Calculated properties

We ran r²SCAN on Sn₆Mn₆Mg in P6/mmm and found that its modulus of rigidity is 43.1 GPa, its Young's modulus (Y) is 105 GPa, its Poisson's ratio (μ) is 0.22, its density ρ is 7.14 g/cm³, its bulk modulus is 62.0 GPa and its universal elastic anisotropy index is 0.11.

When NH₄CuWSe₄ in P1 is calculated with r²SCAN+rVV10, the 2p-projected electron count per N site in the occupied bands is 4.2, the N 2p-band center vs. VBM (occupied states) is -9.85 eV, the 1s-projected electron count per H site in the occupied bands is 0.4, the H 1s-band center vs. VBM (occupied states) is -9.85 eV, the 3d-projected electron count per Cu site in the occupied bands is 9.6 and the Cu 3d-band center vs. VBM (occupied states) is -2.47 eV.

When ZrNiP in P63/mmc is calculated with r²SCAN, the reflectance at 450 nm is 39 %, the reflectance at 550 nm is 43 %, the reflectance at 633 nm is 44 % and the reflectance at 650 nm is 44 %.

We ran r²SCAN on AlVAsO in P4/nmm and found that its V-3d N(EF) per eV per V atom is 1.09, its Al-3p N(EF) per eV per Al atom is 0.020, its As-4s N(EF) per eV per As atom is 0.013, its As-4p N(EF) per eV per As atom is 0.27 and its O-2p N(EF) per eV per O atom is 0.040.

When AuAsTe₂ in P2 is calculated with r²SCAN+rVV10, the elastic modulus c46 is 5.2 GPa.

We ran r²SCAN on Sc4TiAs5 in I4/m and found that its Sc-3d N(EF) per eV per Sc atom is 0.27, its Ti-3d N(EF) per eV per Ti atom is 1.20, its As-4s N(EF) per eV per As atom is 0.002 and its As-4p N(EF) per eV per As atom is 0.088.

When K₃IO₅ in P4/nmm is calculated with HSE06, the calculated bandgap is 3.26 eV.

When C₁₂H₃₃F₁₂N₆NaO₁₂Si₂ in P1̄ is calculated with r²SCAN+rVV10, the elastic modulus c44 is 12.4 GPa, the elastic modulus c55 is 10.9 GPa, the elastic modulus c66 is 13.8 GPa, the elastic modulus c14 is -1.1 GPa, the elastic modulus c15 is -2.3 GPa and the elastic modulus c16 is 9.3 GPa.

When C₈H₃ClO₃ in P1̄ is calculated with r²SCAN+rVV10, the energy offset between the first and second valence bands is 0.08 eV.

When ZnVO3 in P-1 is calculated with r²SCAN+U, the mean Zn Bader volume is 9.5 Å^3, the mean V Bader volume is 6.9 Å^3 and the mean O Bader volume is 11.8 Å^3.

When Fe₂BaO₄ in P6₃22 is calculated with r²SCAN, the antiferromagnetic transition temperature is 1070 K, the mean-field estimate of the ordering temperature is 1670 K, the paramagnetic Curie–Weiss temperature is -1540 K, the bandwidth of spin-wave excitations is 192 meV and the maximum magnon velocity is 60 km/s. As measured, Fe2BaO4 (orthorhombic, Cmc21) has a Néel temperature of 880 K.

When C6H12N2O6P2Zn2 in P21/c is calculated with r²SCAN+rVV10 (remark: elastically unstable), the density ρ is 2.48 g/cm³.

We ran r²SCAN on BaPt4Ge in C2/m and found that its CIELAB lightness is 79, its CIE a* is -1, its CIELAB b* (+ yellow, − blue) is 3 and its CIELAB chroma C* is 3.

When ZnAg₂Ba₂O₂Se₂ in I4/mmm is calculated with r²SCAN, the effective mass of electrons in the (001) plane is 0.18 m₀ and the me* along c is 0.17 m₀.

When Al₉HfSc₂ in P4/mmm is calculated with r²SCAN, the mean Sc Bader volume is 11.5 Å^3, the mean Hf Bader volume is 17.1 Å^3 and the mean Al Bader volume is 18.1 Å^3.

When Ga₈PtY₂ in P4/mmm is calculated with r²SCAN, the Drude plasma frequency is 5.30 eV, the root-mean-square Fermi velocity is 7.80 ×10⁵ m/s, the bulk resistivity × electron mean free path is 14.4 ×10⁻¹⁶ Ω m², the minimum plasma energy ħω_p is 3.71 eV, the largest principal value of ωp is 5.94 eV and the product of resistivity and electron mean free path along the most favourable axis is 11.8 ×10⁻¹⁶ Ω m².